DFT results

According to r2SCAN+SOC, Ba2ZnIn (Fm-3m) has a density of states within about 0.2 eV of the Fermi level of 0.811 states/eV per atom and a mean Fermi velocity of 4.469 10⁵ m/s.
According to PBEsol, the (100) surface plane of PuMn2Si2 (I4/mmm, tetragonal) (5.7 Å film) (remark: doubtful) has a density of states within about 0.2 eV of the Fermi level of 1.956 states/eV per atom, a spin polarisation near the Fermi level of 45.76 % and a largest spin moment on one atom of 4.987 μB.
According to PBEsol, a (001) film of TaMoB (about 8 Å thick (on the ordered crystal's own axes), with Re for the outermost Mo) has a density of states within about 0.2 eV of the Fermi level of 0.670 states/eV per atom.
According to r2SCAN, the (010) surface plane of RhPd5 (Cmmm, orthorhombic) (11.6 Å film) has a density of states within about 0.2 eV of the Fermi level of 1.926 states/eV per atom.
At the r2SCAN level, the (001) surface plane of Ni6AuZn5 (P2/m, monoclinic) (18.7 Å film) shows a density of states within about 0.2 eV of the Fermi level of 0.421 states/eV per atom.
According to mBEEF, ScZrRuCo (P4mm, tetragonal) has a density of states within about 0.2 eV of the Fermi level of 0.400 states/eV per atom, a mean Fermi velocity of 4.587 10⁵ m/s and a spin polarisation near the Fermi level of 29.96 %.
According to HSE06, the (110) surface of Ti3TaRu2 (P4/mmm) (8.6 Å film) has a density of states within about 0.2 eV of the Fermi level of 0.527 states/eV per atom.
According to PBEsol, BaMoFeP2 (I-4m2, tetragonal) has a density of states within about 0.2 eV of the Fermi level of 0.641 states/eV per atom, a spin polarisation near the Fermi level of -34.51 %, a shear modulus (Hill average) of 39.63 GPa, a Young's modulus (Hill average) of 103.5 GPa, an elastic constant C11 of 134.5 GPa and an elastic constant C12 of 82.59 GPa.